[PBEsol] half-Heusler ZrNiGe (space group #216): density = 7.495 g/cm³, mean distance to the nearest neighbour = 2.520 Å, lattice constant a = 5.821 Å, mean distance from Ni to its 8 nearest neighbours = 2.520 Å
[r2SCAN] Au3CuSn2Sb2 (space group P2), 2 + 2 superlattice: density = 10.54 g/cm³, mean distance to the nearest neighbour = 2.743 Å, lattice constant a = 5.448 Å, lattice constant b = 8.716 Å, lattice constant c = 7.533 Å, β of the conventional cell = 90.39 °
[PBEsol] TiPtSe2Te2 (space group #156), (2,2) superlattice: density = 7.855 g/cm³, mean distance to the nearest neighbour = 2.604 Å, lattice constant a = 3.775 Å, lattice constant c = 22.48 Å, mean distance from Pt to its 6 nearest neighbours = 2.579 Å, mean distance from Ti to its 6 nearest neighbours = 2.681 Å
[PBEsol] CdMgZn2Se4 (space group #156): density = 4.893 g/cm³, mean distance to the nearest neighbour = 2.484 Å, lattice constant a = 4.108 Å, lattice constant c = 13.54 Å, mean distance from Se to its 4 nearest neighbours = 2.526 Å